Simulation summary

SiC:P ([P] = 8×10¹⁶ cm⁻³, ε = +0.6%)
functional: VASP (PBEsol)
remark: the next with an even envelope
splitting ΔE to the next level: 32.2 meV

YbNi4As2 (P42/mnm)
functional: r²SCAN
average volume per atom: 14 A^3/atom

CuGaSe2, doped with 10^20.7 cm⁻³ Zn, grown at 650 °C with anion share 1 and copper share 1
functional: VASP (PBEsol)
remark: a lower limit
solid solubility as log10(atoms/cm³): 21.50

CaLaTa2N4 (P2/m)
functional: PBE
mass density: 9.58 g/cm3
energy above the convex hull of competing phases: 87 meV atom⁻¹
cohesive energy of the solid: 6.63 eV per atom
density of states at the Fermi level: 0.34 per eV per atom

TlGaF6 (R-3)
functional: PET-OMat, on slabs that it relaxed and DFT didn't
area-weighted surface energy ⟨γ⟩ from the Wulff construction (MLIP-relaxed slabs, no DFT relaxation): 0.52 J/m2
percentage of total facet area on the dominant form of the equilibrium habit, from slabs relaxed by a machine-learned force field (MLFF) alone: 32 %
flatness of the Wulff construction from ML-relaxed slabs without DFT relaxation: 1
Wulff shape elongation (slabs relaxed with an MLIP only): 1.08
Wulff particle sphericity Ψ (slabs relaxed by MLFF only): 0.95

orthorhombic NbRh (Pmma, No. 51)
functional: PBE
mass density: 10.19 g/cm3
energy above the convex hull of competing phases: 21 meV atom⁻¹
cohesive energy of the solid: 6.76 eV per atom
density of states at the Fermi level: 1.01 per eV per atom

orthorhombic BeInF3(010) slab (Pnma, No. 62)
functional: r2SCAN+rVV10
γ_surf: 0.3 J/m2

orthorhombic Gd3Rh4As4 (Pmmm, No. 47)
functional: r²SCAN
remark: the magnetic order is undecided
net spin moment: 1.9 μB per atom

monoclinic UVO5F (C2/m, No. 12)
functional: r²SCAN
mass density: 5.27 g/cm3
energy above the convex hull of competing phases: 125 meV atom⁻¹
cohesive energy of the solid: 6.03 eV per atom

Sr incorporated in a 10-nanometer Ga17In19N36 film
functional: VASP (PBE+U)
defect level above the VBM: 0.7611 eV
electron-capture barrier energy: 0.0756 eV
log₁₀ of the Shockley-Read-Hall (SRH) carrier lifetime: -9.19 s

gallium-doped SnO with a dopant concentration of 10^19.8 cm⁻³, grown at 400 °C with anion share 1 and a hydrogen partial pressure of 10^−3 bar
functional: VASP (PBEsol with hybrid band edges)
remark: hydrogen from H2 or its compound with the anion, whichever gives it the lower chemical potential
log10 p (cm^-3): 18.50
acceptor level measured from the valence-band edge: 0.119 eV
log₁₀ of the charge carried by compensating defects in e per cm³: 12.85
supersaturation in energy terms: 0.855 eV

tetragonal TlAlF6 (P42/m, No. 84)
functional: r2SCAN+rVV10
net spin moment: 0.0 μB per atom

monoclinic PuCo3 (C2/m, No. 12)
functional: r²SCAN
mass density: 12.19 g/cm3
energy above the convex hull of competing phases: -11 meV atom⁻¹
cohesive energy of the solid: 4.41 eV per atom
density of states at the Fermi level: 1.18 per eV per atom

tetragonal TiPd(101) slab (P4/mmm, No. 123)
functional: r2SCAN+rVV10
work function: 4.1 eV

F-Si(O)(O)-O-Si-Br dimer structure at +0.5% strain
functional: Quantum ESPRESSO (PBE, equivalent core)
ΔBE(O 1s): -0.04 eV
right-atom Si 2p BE shift: 1.62 eV

tetragonal indium tellurate(110) slab (P42/mnm, No. 136)
functional: DD-RSH-CAM, with the vacuum from r2SCAN+rVV10
E_vac − E_VBM (DD-RSH-CAM): 10.17 eV
EA (DD-RSH-CAM): 6.26 eV